According to r2SCAN+rVV10, the reaction Ge2H6(g) → GeH3* + GeH3* (dissociative adsorption; GeH3 goes to the Ge atom and GeH3 to the P atom) at the two atoms of one dimer (bare Ge and bare P) on otherwise H-covered Ge(001)-2×1 (2.56 nm² cell) has a Ge-Ge distance at the transition state (a bond that the reaction forms) of 2.54 Å, a Ge-P distance at the transition state (a bond that the reaction forms) of 3.64 Å, a Ge-Ge distance at the transition state (a bond that the reaction breaks) of 2.69 Å and a lower bound on the transition state's imaginary frequency of 90 cm-1. At the r2SCAN+rVV10 level, the etch step (*Ge)(*GeH)GeCl2 → the surface without it + GeCl2(g) (GeCl2 leaving; once the site has reacted with 1 HCl) on slab of Ge(110) whose top-layer atoms are each capped with one H (simulation cell of 1.36 nm²) shows a Ge-Ge distance at the transition state (a bond that the reaction breaks, shorter of two) of 2.87 Å and a Ge-Ge distance at the transition state (a bond that the reaction breaks, longer of two) of 3.18 Å.